According to PBEsol ΔSCF on r2SCAN geometries, a C atom (bonded to 6 Ti at 2.02 to 2.10 Å; 2.9 Å from the defect's centre; 2.0 Å into the electrode from the electrode's other outer plane) at interstitial H (4.1 Å into the electrode from the electrode's outer plane) in a stack of Ti3AlC(001)/monoclinic HfO2(001)/Ti3AlC(001) (remark: atoms' shifts narrowly missed their lab check; one small model of the interface; the stack's own moments are left out) has a defect-induced shift in the C 1s binding energy of the same atom of 0.03 eV, an initial-state component of the C 1s CLS vs. the same atom in the defect-free cell of 0.03 eV and a final-state contribution to the C 1s core-level shift relative to the same atom without the defect of 0.00 eV.
According to PBEsol ΔSCF on r2SCAN+rVV10 geometries, a C atom (bonded to 3 H and N; C-N 1.45 Å; one of 3 alike) of intact adsorbed Hf(NEtMe)4 on amorphous SiO2 bearing 4.1 fluorine atoms per square nanometer (surface coverage 0.69 nm⁻²) (remark: not checked against measurements; one small patch, and a learned potential made the glass; the surface is metastable, as it has a lower form) has a C 1s CLS referenced to C bonded to 3 H and N in free Hf(NMeEt)4, average of 4 like atoms of 0.50 eV.
According to r2SCAN ΔSCF on r2SCAN+rVV10 geometries, a C atom (in CHF2; bonded to H and 2 F, and to O of the surface) of reacted CF2 (turned into CHF2 (with H from the slab, on O)) on 4H-SiC(0001) with a monolayer of OH (one on each top Si site) (surface coverage 1.02 nm⁻²) (remark: not checked against measurements; an idealized termination; other products may be lower) has a C 1s binding energy shift relative to C bonded to 2 F in gas-phase CF2 of -2.42 eV, an initial-state contribution to the C 1s core-level shift relative to C bonded to 2 F in gas-phase CF2 of 0.15 eV and a C 1s BE shift due to final-state effects, referenced to C with 2 bonded F neighbors in CF2 vapor of -2.57 eV.
At the HSE06 ΔSCF on r2SCAN+rVV10 geometries level, a C atom (in a molecule with no bond to the surface; bonded to 4 C) of intact adsorbed tBuCOOH on β-Si3N4(0001) with 6.0 NH2 and 6.0 NH per nm² (coverage 0.67 per nm²) (remark: not checked against measurements) shows a core-level C 1s binding-energy shift (relative to C bonded to 4 C in gaseous tBuCOOH) of -1.74 eV.
According to PBEsol ΔSCF on r2SCAN+rVV10 geometries, a C atom (in C2H5; bonded to 3 H and C; one of 2 alike) of the adsorbed product of the step ZnEt* → Zn* + Et* (earlier: ZnEt2 dissociates at its bond to Et) on bare Pt(111) (coverage 0.94 per nm²) (remark: not checked against measurements; the program warned about the relaxation's electronic state; the product may have lower forms) has a C 1s CLS (reference: C bonded to 3 H and C in gas-phase Et2Zn, work function φ of the adsorbate-free surface added) of -0.92 eV.
At the PBEsol ΔSCF on r2SCAN+rVV10 geometries level, a C atom (in C6H18HfN3; bonded to 3 H and N; C-N 1.44 Å) of the adsorbed product of the step Hf(NMe2)4 → Hf(NMe2)3* + NMe2* on bare (0001)-oriented ruthenium surface (surface coverage 0.99 nm⁻²) (remark: not checked against measurements; the product may have lower forms; the hole is probably overscreened in this small cell; a charge-transfer final state, so the main line may lie higher) shows a core-level C 1s binding-energy shift (relative to C bonded to 3 H and N in gaseous Hf(NMe2)4, a mean over 8 such atoms, after adding the adsorbate-free surface's work function) of -0.10 eV.
According to HSE06 ΔSCF on r2SCAN+rVV10 geometries, a C atom (bonded to 3 H and C; 3.1 Å above the adsorbate-free surface's top heavy atom) of intact adsorbed AlEt3 on bare Ge(100), with buckled dimers (p(2×2)) (coverage 0.78 per nm²) (remark: not checked against measurements; at best metastable, as a reacted form is lower) has a C 1s binding energy shift relative to C bonded to 3 H and C in gas-phase AlEt3 of -1.54 eV.
At the r2SCAN ΔSCF on r2SCAN+rVV10 geometries level, a C atom (in C12H30HfN3; bonded to 3 H and C; one of 6 alike) of reacted Hf(NEt2)4 (split into C12H30HfN3 (on O) and C4H10N (on Mo)) on O-covered Mo(110) (0.50 ML, threefold sites, 2×1) (surface coverage 0.55 nm⁻²) (remark: not checked against measurements; other products may be lower) shows a core-level C 1s binding-energy shift (relative to C bonded to 3 H and C in gaseous Hf(NEt2)4, after adding the adsorbate-free surface's work function) of -0.37 eV, an initial-state part of the C 1s shift (relative to C bonded to 3 H and C in gaseous Hf(NEt2)4, after adding the adsorbate-free surface's work function) of 1.11 eV and a final-state (screening) part of the C 1s shift (relative to C bonded to 3 H and C in gaseous Hf(NEt2)4, after adding the adsorbate-free surface's work function) of -1.48 eV.